Simulation summary

Formula, Space group, Functional, Remark, Result, measured
K-Li-Bi compound KLi3Bi2, #194, r²SCAN, -, total magnetic moment per atom 0.00 μ_B/atom, -
Br2ClI, #51, rev-vdW-DF2, -, total magnetic moment per atom 0.00 μ_B/atom, -
lithium calcium vanadium oxide (LiCaVO4), #74, "r2SCAN, of the electrons alone", -, refractive index (RI) 1.862; birefringence magnitude 0.052, -
rhenium beryllium aluminum silicide (Re3BeAlSi4), #129, r²SCAN, -, ΔHf -0.45 eV per atom, -
Br2CsF, #10, r²SCAN, -, average volume per atom 33.9 Å3/atom, -
SnS2, P-31c, HSE06, -, computed lowest direct bandgap 2.43 eV, "SnS2 (CdI2 type, P-3m1): smallest direct gap = 2.88 eV (single crystal, forbidden direct transitions, optical absorption)"
xenotime O4PY, #141, "HSE06, of the electrons alone, at long wavelengths", -, birefringence magnitude 0.099; refractive index (RI) 1.734, "size of the birefringence = 0.096 (xenotime), refractive index = 1.72"
Zr7TiO16, P1, r²SCAN, -, D_calc 5.74 g/cm³; atomisation energy per atom 7.41 eV per atom, -
BiBr2Cl, #12, r2SCAN+D4, -, D_calc 4.78 g/cm³; energy relative to competing phases 6 meV atom⁻¹, -
tetragonal BCr, -, r²SCAN, the magnetic order is undecided, highest magnetic moment on any atom 0.45 μ_B; magnetisation μ0M 0.00 T; absolute spin polarisation at the Fermi level 0.0 %; E(lowest non-FM order) − E(FM) -2 meV per magnetic atom, -
Na5MgSnSb, P-6m2, r2SCAN+rVV10, -, D_calc 2.83 g/cm³; energy relative to competing phases 10 meV atom⁻¹; atomisation energy per atom 2.13 eV per atom, -
thorium rhodium silicide (Th2RhSi3), #44, "phonons alone in PBEsol, at 300 K", -, electron mean free path λ (300 K) 6.1 nm, -